amorphous InGaZnO<sub>4</sub> quenched at 270 K/ps, Zn atom (neighbours O at 1.88, 1.92, 1.98 and 2.11 Å; nearest metal Zn at 3.00 Å), quenched sample no. 7, free of defects | LAK ΔSCF on r2SCAN geometries (remark: not checked against measurements; a learned potential made the glass) | Zn 2p chemical shift in binding energy, referenced to the average of all Zn sites in the defect-free film: 0.00 eV